Computed values

With PBE, we obtain for Ta6W4Al5 in Cmmm an average volume per atom of 16.4 Å³/atom. Calculations on AlV2BO8 in I-4 with r2SCAN yield a mass density of 2.21 g cm⁻³, a formation energy ΔE_cp relative to the most competing phases of 32 meV/atom and an energy of cohesion of 6.11 eV per atom. Calculations on BeMn2N2 in I4/mmm with r2SCAN yield a magnetization M of 0.00 μ_B/atom. Calculations on ZrTi2Nb6 in I4/mmm with PBE yield an enthalpy of formation of 0.05 eV per atom. Calculations on La2V2O3Te2 in I4/mmm with r2SCAN yield a calculated energy band gap of 0.22 eV. Calculations on KTaSe3 in Pnma with r²SCAN+rVV10 yield a magnetization M of 0.00 μ_B/atom. Calculations on TaOs3 in Pm-3m with r2SCAN yield an enthalpy of formation of -0.15 eV per atom. Calculations on NaDyS2 in R-3m with HSE06 (remark: 4f levels left out) yield a calculated direct gap E_g^dir of 4.01 eV.